First-principles data

- Be3PbS4 (P-43m): PBEsol+D3(BJ) formation enthalpy -0.7 eV/atom
- CoRuAgCu (Pmm2): LDA (remark: doubtful: it includes the strain energy of another functional's geometry) formation enthalpy 0.5 eV/atom
- ScMnC2 (P4/nmm): PET-OMat-S (machine-learned potential) formation enthalpy -0.3 eV/atom
- Ti5CrSn2O (Cm): HSE06 (remark: doubtful: it includes the strain energy of another functional's geometry) formation enthalpy -0.7 eV/atom